Within DFT-HSE06, As2Sb2Te2Se (P2_1/m) (remark: doubtful: it includes the strain energy of another functional's geometry) is found to have an energy relative to the composition-weighted average of As2Sb2Te3 and As2Sb2Se3 in their R-3m forms of 13.47 meV atom⁻¹.